DFT results

compound; space group; method; result
Mg2WB6; P6/mmm; PBE; density of states within about 0.2 eV of the Fermi level 0.248 states/eV per atom
Ni2As2VO8; P21/c; r2SCAN; magnetic moment 0.00 μB per atom